2H-MoS2 (space group P63/mmc), Se on S's site next to interstitial H, 2H polytype, at the measured lattice, charge -1, Cs symmetry, local vibrational mode: the highest of 3, mainly a stretch of S-H; hybrid DFT (HSE06) (remark: rough, as the stretch pulls hard on its neighbours); harmonic wavenumber: 1949 cm⁻¹
short-circuited capacitor of tetragonal P4mm PbZr0.5Ti0.5O3(001) with Co-terminated CoAl(001) electrodes, 16 cation planes thick, ending in (Zr,Ti)O2 below and PbO above, ordered alloy, CsCl-type CoAl strained to fit the film, abrupt single-domain model, at the bottom electrode; RPBE on r²SCAN+rVV10 geometries (remark: the same calculation in r2SCAN+rVV10 missed its lab check; sensitive to spin; a band edge may be pinned at the Fermi level; a band edge is near the Fermi level in r2SCAN+rVV10, so carriers may spill into the film; includes any change in the interface's bonding); switching-induced shift of the electron injection barrier (P away from minus toward the electrode): 1.15 eV
α-quartz SiO2, complex of Ga on the Si site and P on the Si site, charge +1, spin 1/2, about C1 symmetry, nucleus: Ga with 4 O at 1.75 to 1.92 Å, part of the defect, 1.92 Å from the atom with the most spin; PBEsol on HSE06 geometries (remark: HSE06, which gave the structure, may spread the hole too far); net spin within the atom's Voronoi cell: -0.005 electrons
gaseous As(NH2)(NHtBu), name: amido(tert-butylamido)arsenic; ωB97M-V//ωB97X-D3(BJ) (remark: not checked against measurements); EA_adiab: 0.75 eV
4H-SiC, complex of As on the Si site and Mg on the Si site, 4H polytype, charge 0, spin 1/2, on the quasi-cubic site of Si and the quasi-cubic site of Si, about C1 symmetry, nucleus: C with 4 Si at 1.88 to 1.90 Å, 2.87 Å from the atom with the most spin, the higher in isotropic coupling's size of 2 such; hybrid DFT (HSE06); isotropic HFCC for ¹³C: 16.9 MHz; ¹³C anisotropic hyperfine parameter b (A∥ = a + 2b): 6.50 MHz; net spin within the atom's Voronoi cell: 0.059 electrons; net s-electron spin within the atom's projector augmented-wave sphere: 0.003 electrons; l = 1 component of the spin population in the atom's PAW sphere: 0.035 electrons
titanium silicide (TiSi2) (space group #70), random substitution of silicon by zinc, 6.2 defects per 100 lattice sites, i.e. 9% of the Si sublattice; r²SCAN on PBEsol geometries; DOS at E_F: 0.45 states/(eV atom)
wurtzite GaN (space group P63mc), Si on Ga's site next to interstitial H, net spin 1 μB at charge +1 and 0 μB at charge 0; DD-r²SCAN + one-dimensional multiphonon theory with HSE06 coupling (remark: one charge is never the lowest (negative U); the pair isn't bound at some charges; from an extrapolated curve; such values missed their lab check badly, and real capture can be far faster); σ_p(T = 300 K) for direct multiphonon capture of a hole at a defect of charge 0: 1.5e-15 cm²
cell of 16 MgO formula units in the NaCl structure with 4 Ba substituting for Mg, one special quasirandom structure, stress-free, space group P1, pseudo-cubic axes ordered a ≤ b ≤ c; r²SCAN+rVV10 (remark: not checked against measurements; the rock-salt cell is probably only metastable; the rock-salt cell is partly reconstructed); max. cell-angle deviation from 90°: 5.2 °
bare hexagonal La2O3(0001), ordered monolayer of the amine C8H19N (R-NH2 → RNH2*, R = octyl), 4.99 molecules per nm², 2 per cell; r²SCAN+rVV10 on rev-vdW-DF2 geometries (remark: this kind of calculation missed its lab check; such changes were mostly too negative); surface-dipole contribution to the work function change on coating (vacuum-level step, no band bending): -1.38 eV
Mo (space group #229), Ru_Mo-C_i pair, 108-atom host supercell; RPBE on rescaled r²SCAN geometries (remark: not checked against measurements; only an order of magnitude, with no vibrational entropy); common logarithm of the equilibrium pair formation constant at 100 °C (pairs over the product of unbound solutes, each normalised per host atom, at infinite dilution): 6.0; common logarithm of the equilibrium pair formation constant at 400 °C (pairs over the product of unbound solutes, each normalised per host atom, at infinite dilution): 3.5
gaseous Cu(dmae)2, name: bis(2-dimethylaminoethoxo)copper; B2GP-PLYP-D3(BJ)//ωB97X-D3(BJ) (remark: not checked against measurements; the double hybrid and the other functionals disagree; an electronic state is unsure); VDE of the anion after isomerisation: 3.50 eV
the gas-phase silylation Ru(EtCp)(dmpd) + SiH4 → Ru(EtCp)(SiH3) + Hdmpd, Hdmpd: 2,4-dimethyl-1,3-pentadiene, dmpd: 2,4-dimethylpentadienyl; ωB97X-D3(BJ) (remark: an atom bridges the metal and another atom in the product); Ru–Si internuclear separation for the new bond in the first-listed product: 2.24 Å; Mayer bond order of the new Ru-Si bond in the first product: 1.09; Ru Hirshfeld charge (first product): 0.20 e